{"formula": "O vacancy near the interface of SiO2 on both polar faces of 4H-SiC", "case": "1.2 Å into the amorphous SiO2 from interface 2, the C face, (000-1), of 4H-SiC against SiO2, total charge 0, reaction: Si-Si + H2O → Si-OH + H-Si", "xc": "HISS", "remark": "one path at one site in one model; the top is that of the reactants' approach, before the bond breaks; the bond breaks after this top; not checked against measurements", "forward barrier [eV]": 0.09, "reverse barrier [eV]": 2.61}
{"formula": "dangling bond on an O atom bonded to one Si, near the interface between SiO2 and Si(111), model 2", "case": "0.7 Å into the amorphous SiO2 from interface 2, total charge 0, reaction: O-H → bare O + H in a nearby bond", "xc": "RPBE", "remark": "one path at one site in one model; not checked against measurements", "forward barrier [eV]": 2.62, "reverse barrier [eV]": 0.66, "reaction energy (final less initial state) [eV]": 1.96}
{"formula": "oxygen vacancy near the interface of silicon (001) with HfO2", "case": "1.0 Å into the amorphous HfO2 from interface 2, the lower (001) face of Si against HfO2, total charge 0, reaction: the O vacancy + H2 → 2 H on its cations", "xc": "HSE06", "remark": "one path at one site in one model; the H2 is bound to the site; may include a change elsewhere in the stack; not checked against measurements", "forward barrier [eV]": 0.08, "reverse barrier [eV]": 1.35, "reaction energy (final less initial state) [eV]": -1.27}
{"formula": "O3≡Si• dangling bond near the SiO2/Si0.75Ge0.25(110) interface, with the Si0.75Ge0.25 pseudomorphically strained to Si", "case": "4.3 Å into the amorphous SiO2 from interface 2, total charge 0, reaction: Si-H → bare Si + H on a nearby anion", "xc": "RPBE", "remark": "one path at one site in one model; the same calculation in HSE06 missed its lab check", "forward barrier [eV]": 3.47}
{"formula": "a Ga dangling bond (backed by three N) near the interface of SiO2 on the polar faces of GaN", "case": "0.7 Å into the GaN from interface 1, the Ga face, (0001), of GaN against SiO2, total charge 0, reaction: Ga-Cl + H2O → Ga-OH + HCl", "xc": "HSE06", "remark": "one path at one site in one model; not checked against measurements", "forward barrier [eV]": 2.05, "reverse barrier [eV]": 0.35, "reaction energy (final less initial state) [eV]": 1.70}
{"formula": "a regular Al-O bond near the interface of Al2O3 on Si(001)", "case": "1.8 Å into the amorphous Al2O3 from interface 1, the upper (001) face of Si against Al2O3, total charge 0, reaction: Al-O + H2O → Al-OH + H-O", "xc": "HSE06", "remark": "one path at one site in one model; an end point may not be fully relaxed; more than one step, with one saddle converged; the path dips below its start; not checked against measurements", "forward barrier [eV]": 0.34}
{"formula": "O vacancy near the interface of Al2O3 on cation-terminated In0.5Ga0.5As(001)", "case": "2.0 Å into the amorphous Al2O3 from interface 1, the upper cation-terminated (001) face of In0.5Ga0.5As against Al2O3, total charge 0, reaction: the O vacancy + H2 → 2 H on its cations", "xc": "HISS", "remark": "one path at one site in one model; not checked against measurements", "forward barrier [eV]": 0.70, "reverse barrier [eV]": 2.08, "reaction energy (final less initial state) [eV]": -1.38}